Task: estimate the BEEF-vdW result for Co4 Ni1 Pt1 W2 (Cmmm, orthorhombic) (remark: doubtful: it includes the strain energy of another functional's geometry).
Answer: mixing energy relative to WCo2Pt and WCo2Ni in the P4/mmm structure -2.659 meV per atom